Calculated properties

Compound & Case & Method & Remark & Core-level Zn 2p binding-energy shift (relative to its element's mean in the defect-free film) [eV] \\
\hline
a-InGaZnO$_{4}$ & Zn atom (with a share of the trapped electrons; neighbours O at 2.02, 2.05, 2.11 and 2.43 Å; nearest metal In at 2.69 Å; 2.67 Å from the defect) at interstitial H (charge -1; as a hydroxyl; nearest metals Ga at 2.3 Å, Ga at 2.4 Å, Ga at 2.7 Å, Zn at 2.7 Å and Zn at 2.7 Å) & HSE06 ΔSCF on r2SCAN geometries & not checked against measurements; a learned potential made the glass; the structure isn't a minimum in HSE06; it may ionize in a larger cell; metals trap two of the electrons, and in HSE06 such forms are almost never as stable as charge +1; includes a lasting rearrangement of the glass; without the cell's charged background, about 0.2 eV higher per unit of positive charge & -0.10 \\